Calculations on V2Co2RhPt (Pm) with MACE-MPA-0 (machine-learned potential) yield an energy relative to the composition-weighted average of V2Rh3Pt and V2Co3Pt in their Cmmm forms of -4.090 meV atom⁻¹. With r2SCAN+D3(BJ), we obtain for Zr2TaSnSe8 (Pm) a cell volume per atom of 25 A^3/atom.